{"compound": "BTe", "space_group": "R-3m", "method": "optB88-vdW", "cell volume per atom [Å^3/atom]": 21.1}
{"compound": "Au3RhHf2", "space_group": "P4mm", "method": "TM", "cell volume per atom [Å^3/atom]": 17.4}